{"formula": "Ta3CuO8", "sg": "P-62m", "xc": "r2SCANh", "remark": "without LO-TO splitting", "highest optical phonon frequency at Γ [cm-1]": 871}
{"formula": "Mo3C2", "sg": "R-3c", "xc": "DFT-r2SCAN", "atomic volume [Å³ per atom]": 11.7}